Computed values

- tetragonal niobium carbide [#139], N-on-C substitution, biaxial ε$_∥$ = +1.6% on (001), doping level 1/16: PBE unit-cell edge length a 3.221 angstrom, lattice constant c 4.456 angstrom, mean dopant–neighbour distance over the 6 closest atoms 2.331 angstrom, ΔV$_{atom}$/V$_{atom}$ -0.007 %
- rhombohedral Ti$_4$CN$_3$ (11-20) surface [#166], 7.5 Å thick film: r2SCAN γ$_{surf}$ 3.17 J/m2